Compound & Symmetry & Case & Method & Result \\
\hline
magnesium cadmium lead oxide MgCd$_3$Pb$_2$O$_8$ & R$\bar{3}$m, rhombohedral & - & PET-OMat-S+D3(BJ) (machine-learned potential) & lowest q = 0 optical phonon frequency ν$_{opt}$ (minus sign if imaginary) 67.99 1/cm \\
TiSi$_2$C$_3$ & Pmm2, orthorhombic & - & DFT-r2SCAN & lowest q = 0 optical phonon frequency ν$_{opt}$ (minus sign if imaginary) 140.2 1/cm; mean κ$_{lat}$ (T = 300 K) 97.10 W/m·K; average κ$_L$ at 300 K (isotopically pure) 106.9 W/m·K \\
intermetallic Nb$_4$Au$_3$ & P6/mmm, hexagonal & - & DFT-PBEsol & lowest q = 0 optical phonon frequency ν$_{opt}$ (minus sign if imaginary) 34.27 1/cm \\
KMgPCl$_6$ & P312, trigonal & (10$\bar{1}$0) in-plane biaxial strain of +3.6%, no out-of-plane cell relaxation & DFT-PBEsol & lowest q = 0 optical phonon frequency ν$_{opt}$ (minus sign if imaginary) 51.02 1/cm; direction-averaged optical dielectric constant 3.111; long-wavelength refractive index n$_∞$ averaged over polarisation directions 1.764 \\
La$_3$Si$_2$N$_3$O$_4$ & I$\bar{4}$m2, tetragonal & - & MACE-MPA-0 (machine-learned potential) & lowest q = 0 optical phonon frequency ν$_{opt}$ (minus sign if imaginary) 91.32 1/cm \\
calcium lithium arsenide CaLi$_2$As$_2$ & P$\bar{3}$m1, trigonal & - & DFT-PBEsol & lowest q = 0 optical phonon frequency ν$_{opt}$ (minus sign if imaginary) 101.2 1/cm \\
Rb$_4$AuI$_2$Cl & P2/m, monoclinic & - & MACE-MPA-0+D3(BJ) (machine-learned potential) & lowest q = 0 optical phonon frequency ν$_{opt}$ (minus sign if imaginary) 23.07 1/cm \\
TiTaAu & P4/nmm & - & SevenNet-0 (machine-learned potential) & lowest q = 0 optical phonon frequency ν$_{opt}$ (minus sign if imaginary) 52.34 1/cm \\
beryllium mercury magnesium selenide BeHgMg$_2$Se$_4$ & R3m, rhombohedral & - & MACE-MPA-0 (machine-learned potential) & lowest q = 0 optical phonon frequency ν$_{opt}$ (minus sign if imaginary) 24.98 1/cm \\
zinc hafnium oxide ZnHfO$_3$ & R3c, rhombohedral & uniaxial strain ∥ [1$\bar{1}$00]: +1.5% & DFT-r2SCAN & lowest q = 0 optical phonon frequency ν$_{opt}$ (minus sign if imaginary) 77.76 1/cm; direction-averaged optical dielectric constant 4.392; long-wavelength refractive index n$_∞$ averaged over polarisation directions 2.096 \\
CdBe$_7$S$_5$Se$_3$ & P3m1, trigonal & biaxially strained by +0.5% in the (0001) plane & DFT-PBEsol & lowest q = 0 optical phonon frequency ν$_{opt}$ (minus sign if imaginary) 38.17 1/cm; direction-averaged optical dielectric constant 5.846; long-wavelength refractive index n$_∞$ averaged over polarisation directions 2.418; birefringence (n$_e$ − n$_o$) 0.052 \\
tungsten germanide WGe$_2$ & I4/mmm, tetragonal & uniaxial strain ∥ [100]: -0.75% & DFT-HSE06 & lowest q = 0 optical phonon frequency ν$_{opt}$ (minus sign if imaginary) 170.3 1/cm \\
spinel Sn$_3$N$_4$ & Fd$\bar{3}$m, cubic & - & DFT-r2SCAN & lowest q = 0 optical phonon frequency ν$_{opt}$ (minus sign if imaginary) 106.2 1/cm; mean κ$_{lat}$ (T = 300 K) 43.73 W/m·K; average κ$_L$ at 300 K (isotopically pure) 46.67 W/m·K \\
yttrium indium gallium phosphide Y$_6$In$_2$GaP$_3$ & C2/m, monoclinic & biaxially strained by +1% in the (010) plane & DFT-r2SCAN & lowest q = 0 optical phonon frequency ν$_{opt}$ (minus sign if imaginary) 48.70 1/cm \\
Ga4PAsSb2 & P-4m2 & on the lattice of In4PAsSb2 & DFT (LDA) & lowest q = 0 optical phonon frequency ν$_{opt}$ (minus sign if imaginary) 47.41 1/cm \\
intermetallic Sc$_3$ZnAl$_2$ & P4/mmm, tetragonal & (110) in-plane biaxial strain of +3%, no out-of-plane cell relaxation & DFT-HSE06 & lowest q = 0 optical phonon frequency ν$_{opt}$ (minus sign if imaginary) 110.3 1/cm \\
cesium titanium selenide Cs$_2$TiSe$_3$ & Cmcm, orthorhombic & biaxially strained by +1% in the (010) plane & PET-MAD-S 1.6 (machine-learned potential) & lowest q = 0 optical phonon frequency ν$_{opt}$ (minus sign if imaginary) 34.51 1/cm \\
PbSnSeS & Pmm2, orthorhombic & - & DFT-PBEsol & lowest q = 0 optical phonon frequency ν$_{opt}$ (minus sign if imaginary) -90.65 1/cm \\
intermetallic NbMo$_3$ & Immm, orthorhombic & - & DFT-r2SCAN & lowest q = 0 optical phonon frequency ν$_{opt}$ (minus sign if imaginary) 176.2 1/cm; λ$_{ep}$ 0.276; electron MFP at 300 K 18.10 nm \\
titanium manganese telluride TiMnTe$_4$ & P$\bar{3}$m1, trigonal & pressure: 0.5 GPa & r2SCAN+rVV10 & lowest q = 0 optical phonon frequency ν$_{opt}$ (minus sign if imaginary) 23.99 1/cm \\
LiNbF6 & C2/m & - & PET-MAD-S 1.6 (machine-learned potential) & lowest q = 0 optical phonon frequency ν$_{opt}$ (minus sign if imaginary) -37.67 1/cm \\
In$_3$Al$_2$N$_3$P$_2$ & R3m, rhombohedral & - & PET-OMat-S (machine-learned potential) & lowest q = 0 optical phonon frequency ν$_{opt}$ (minus sign if imaginary) 35.50 1/cm \\
GaAl4N5 & I-4 & at 10 GPa & DFT-r2SCAN & lowest q = 0 optical phonon frequency ν$_{opt}$ (minus sign if imaginary) 263.2 1/cm; mean κ$_{lat}$ (T = 300 K) 127.5 W/m·K; κ$_L$ perpendicular to c at 300 K 131.2 W/m·K; c-axis component of the lattice thermal conductivity tensor at 300 K 120.0 W/m·K; average κ$_L$ at 300 K (isotopically pure) 132.8 W/m·K \\
MgLa$_2$GeO$_6$ & R$\bar{3}$, rhombohedral & uniaxial strain ∥ [11$\bar{2}$0]: +3% & r2SCAN+D3(BJ) & lowest q = 0 optical phonon frequency ν$_{opt}$ (minus sign if imaginary) 39.12 1/cm; direction-averaged optical dielectric constant 4.394; long-wavelength refractive index n$_∞$ averaged over polarisation directions 2.096 \\